Calculated properties

In the lab, Fe (Im-3m) shows a Curie temperature of 770 °C (α (bcc)).
Q: What does PBE linear response, Monte Carlo give for bcc Fe in Im-3m (transition: Curie)?
A: The Curie point from linear-response theory is 772 K.